When a substitutional B impurity at the Ge site in tetragonal Ga4GeSb2Te (I-42m) (growth conditions most conducive to defect formation) is calculated with r2SCAN+rVV10 with HSE06 band edges, the E_f(q = 0, E_F = E_VBM) is 1.32 eV and the E_f(q = -1, E_F = E_VBM) is 1.33 eV.

We ran r2SCAN with HSE06 band edges on antisite Se on the Zn sublattice in rhombohedral ordered ZnSe0.5S0.5 (R3m) (3a site (0, 0, 0), most favorable growth conditions for the defect) (remark: further charges may be stable) and found that its E_f(q = +2, E_F = E_VBM) is 1.12 eV, its E_f(q = +1, E_F = E_VBM) is 1.41 eV, its E_f(q = 0, E_F = E_VBM) is 2.08 eV, its E_f(q = -1, E_F = E_VBM) is 3.96 eV and its E_f(q = -2, E_F = E_VBM) is 5.75 eV.

When a substitutional Ce impurity at the Ga site in CuAu-ordered GaAs0.5P0.5 (P-4m2) (growth conditions most conducive to defect formation) is calculated with r2SCAN with HSE06 band edges, the E_f(q = +2, E_F = E_VBM) is 3.35 eV, the E_f(q = +1, E_F = E_VBM) is 2.56 eV, the E_f(q = 0, E_F = E_VBM) is 2.87 eV, the E_f(q = -1, E_F = E_VBM) is 5.23 eV and the E_f(q = -2, E_F = E_VBM) is 7.18 eV.

When H at an interstitial site in monoclinic SrYF5 (C2/c) (growth conditions most conducive to defect formation) is calculated with r2SCAN with HSE06 band edges, the E_f(q = +1, E_F = E_VBM) is -3.62 eV, the E_f(q = 0, E_F = E_VBM) is 3.55 eV and the E_f(q = -1, E_F = E_VBM) is 8.78 eV.